Simulation summary

Crystal & Symmetry & System & Functional & WF [eV] \\
\hline
FeCo2Pt & P4mm & (110) surface, 3.7 Å film & PBEsol & 5.0 \\
monoclinic W6Mo (110) & C2/m, #12 & t_film = 8.7 Å & LDA+SOC & 4.9 \\
orthorhombic SrLa5Au6 (100) & Cmmm, #65 & t_film = 7.9 Å & HSE06 & 2.8 \\
Ag5Cu4 & P31m & (10-10) surface, 4.1 Å film & r2SCAN+D3(BJ) & 4.3 \\